Calculated properties

1. Nb3I8, sheet: PBE (remark: doubtful: the average over energy may be far from the value at the Fermi level itself, and can even change the other way) density of electronic states g(E) within roughly 0.2 eV on either side of the Fermi level 0.489 states/eV per atom
2. ordered PtSi0.25Ge0.75 (Pm, No. 6), ε_biax = +3% in the (100) plane, all other strains zero: optB88-vdW density of electronic states g(E) within roughly 0.2 eV on either side of the Fermi level 0.347 states/eV per atom, total energy per atom referenced to zero strain 24.54 meV atom⁻¹, avg. in-plane stress (+ = tension) 6.954 GPa
3. IrCoAl2 (Fm-3m, No. 225): LDA density of electronic states g(E) within roughly 0.2 eV on either side of the Fermi level 0.423 states/eV per atom, Fermi-surface average of v_F 3.433 10⁵ m/s
4. TlGaPAs (P3m1, No. 156): r2SCAN (remark: doubtful) density of electronic states g(E) within roughly 0.2 eV on either side of the Fermi level 0.019 states/eV per atom
5. ZnPb3 (Fm-3m, No. 225): PBE density of electronic states g(E) within roughly 0.2 eV on either side of the Fermi level 0.490 states/eV per atom, Fermi-surface average of v_F 10.01 10⁵ m/s
6. SnReSe4 (P-6m2, No. 187), +1.6% (0001) biaxial strain: LDA density of electronic states g(E) within roughly 0.2 eV on either side of the Fermi level 0.491 states/eV per atom, total energy per atom referenced to zero strain 4.424 meV atom⁻¹, avg. in-plane stress (+ = tension) 2.455 GPa
7. Y5N3P2 (R-3m, No. 166): LAK density of electronic states g(E) within roughly 0.2 eV on either side of the Fermi level 0.105 states/eV per atom
8. PdPtSe2 (C2/m, No. 12), in the unit cell of PdPtTe2: PBE+D3(BJ) density of electronic states g(E) within roughly 0.2 eV on either side of the Fermi level 0.609 states/eV per atom
9. Zr2TaNbN4 (Pmm2, No. 25), -1% (001) biaxial strain: r2SCAN density of electronic states g(E) within roughly 0.2 eV on either side of the Fermi level 0.302 states/eV per atom, total energy per atom referenced to zero strain 4.736 meV atom⁻¹, avg. in-plane stress (+ = tension) -6.581 GPa
10. Cu3PSb (P-6m2, No. 187), in the unit cell of Cu3PAs: rev-vdW-DF2 density of electronic states g(E) within roughly 0.2 eV on either side of the Fermi level 0.649 states/eV per atom
11. CrNbS4 (P-6m2, No. 187), -2.4% (0001) biaxial strain: rVV10 (remark: doubtful) density of electronic states g(E) within roughly 0.2 eV on either side of the Fermi level 0.436 states/eV per atom, total energy per atom referenced to zero strain 15.80 meV atom⁻¹, avg. in-plane stress (+ = tension) -5.906 GPa
12. W4Mo3 (Fmm2), -1.5% biaxial strain in the (001) plane, other dimensions held: PBEsol density of electronic states g(E) within roughly 0.2 eV on either side of the Fermi level 0.534 states/eV per atom, total energy per atom referenced to zero strain 16.55 meV atom⁻¹, avg. in-plane stress (+ = tension) -11.52 GPa
13. NbSF2 (P4/mmm, No. 123), -1.5% (001) biaxial strain: MS2 density of electronic states g(E) within roughly 0.2 eV on either side of the Fermi level 0.438 states/eV per atom, Fermi-surface average of v_F 5.180 10⁵ m/s, avg. in-plane stress (+ = tension) -4.635 GPa
14. Nb4VC5 (R-3m, No. 166), 6 GPa: LDA density of electronic states g(E) within roughly 0.2 eV on either side of the Fermi level 0.415 states/eV per atom
15. A15 V3Ge (Pm-3n), -3% biaxial strain in the (001) plane: r2SCAN density of electronic states g(E) within roughly 0.2 eV on either side of the Fermi level 1.099 states/eV per atom, total energy per atom referenced to zero strain 23.82 meV atom⁻¹, avg. in-plane stress (+ = tension) -10.87 GPa
16. YHfC4 (Pmmm, No. 47), ε_biax = +1% in the (001) plane, all other strains zero: revPBE density of electronic states g(E) within roughly 0.2 eV on either side of the Fermi level 0.203 states/eV per atom